Calculated properties

Formula & Space group & Case & Theory & Result & experiment \\
\hline
Sn$_{4}$Ta$_{4}$TeSe$_{3}$ & I4mm & - & HSEsol & density of states within about 0.4 eV of the Fermi level 0.337 states/eV per atom & - \\
Co$_{2}$AgNi$_{5}$ & P2 & +0.75% equibiaxial strain in (001) & r2SCAN & lattice constant a 4.333 Å; lattice constant b 5.195 Å; lattice constant c 4.310 Å; density 9.324 g/cm³; mean distance to the nearest neighbour 2.464 Å; shortest distance from Ag to its first shell of neighbours 2.549 Å & - \\
CrCo$_{2}$ & Pnma & keeping the CrRh$_{2}$ lattice & MACE-MPA-0 (machine-learned potential) & bulk modulus 41 GPa & - \\
MgHg$_{2}$ZnTe$_{4}$ & R3m & - & PBEsol & density 6.370 g/cm³; mean distance to the nearest neighbour 2.742 Å; lattice constant a 4.519 Å; lattice constant c 88.55 Å; mean distance from the Hg site to its 4 nearest neighbours 2.801 Å & - \\
Ti$_{2}$Ir$_{3}$Ru$_{3}$ & P-3m1 & - & LDA & formation energy -0.4 eV per atom & - \\
KTl$_{2}$TaSe$_{4}$ & I-42m & - & rVV10 & hole mass (harmonic mean over directions) 0.510 m_e & - \\
In3Ga4P3Sb4 & R3m & - & HSE06 & calculated band gap 0.0 eV & - \\
NbRu$_{3}$ & I4/mmm & ε_[001] = -3.6%, uniaxial & PBEsol & calculated band gap 0.0 eV & unstrained NbRu3 (phase not stated): band gap = 0 eV (a metal, no gap) \\
PbWF6 & I4/m & - & PBEsol & formation energy -2.2 eV per atom & - \\
Sr$_{3}$Bi$_{2}$Se$_{4}$Te$_{2}$ & R-3m & - & HSE06+D3(BJ) & calculated band gap 1.1 eV & - \\
Sr$_{5}$Bi$_{2}$OSe & P4/mmm & - & r2SCAN & mean distance to the nearest neighbour 2.968 Å; lattice constant a 4.937 Å; lattice constant c 11.91 Å; mean distance from the Sr site to its first shell of neighbours 3.049 Å & - \\
LiLuS$_{2}$ & R-3m & -1.5% equibiaxial strain in (0001) & PBEsol & mean electron effective mass 0.39 electron masses & - \\